C5H3NI2 in Fmm2 / r²SCAN+D4 / E_form: 0.14 eV per atom
tetragonal KSnF₄ in P4/mmm / DFT (PBE) / E_form: -2.42 eV per atom
tetragonal LiTlCa₂O₄ in I4/mmm / r2SCAN meta-GGA / E_form: -2.23 eV per atom
monoclinic YCuPdO₄ in C2/c / DFT (PBE) / E_form: -1.64 eV per atom
kesterite-type copper zinc silicon selenide / r²SCAN+rVV10 / E_form: -0.48 eV per atom
tetragonal ordered Na₀.₅Li₀.₅PtZn₂ in P4/mmm / r2SCAN meta-GGA / E_form: -0.45 eV per atom
CsPd2Sb2 in C2/m / r²SCAN+rVV10 / E_form: -0.51 eV per atom
ScCrSi in Pnma / DFT (PBE) / E_form: -0.51 eV per atom
Tl6ThI10 in C2/m / r2SCAN meta-GGA / E_form: -0.95 eV per atom
tetragonal CsPb₂I₄Cl in I4/mcm / r²SCAN+rVV10 / E_form: -1.14 eV per atom
orthorhombic Cr₂MnN in C222₁ / r2SCAN meta-GGA / E_form: -0.29 eV per atom
hexagonal Sc₂ZrO₄S in P6₃/mmc / DFT (PBE) / E_form: -3.14 eV per atom